DFT results

Crystal	Space group	System	Functional	Remark	Result
Sr(NO<sub>3</sub>)<sub>2</sub>	No. 205	holes in the valence band	HSE06 + SOC	The holes are so heavy that they may hop rather than move in bands, which the calculation assumes	Seebeck coefficient α for a doping density of 1e+18/cm³ at 300 K 798 μV/K; Seebeck coefficient α for a doping density of 1e+19/cm³ at 300 K 599 μV/K; Seebeck coefficient α for a doping density of 1e+20/cm³ at 300 K 400 μV/K; Seebeck coefficient α for a doping density of 1e+21/cm³ at 300 K 199 μV/K
HgCd<sub>2</sub>SeS<sub>2</sub>	No. 36	-	r2SCAN	-	NLO coefficient d<sub>powder</sub> 20.1 pm/V; maximum SHG coefficient d for parallel pump and harmonic polarizations 35.7 pm/V; Miller's delta 0.103 pm/V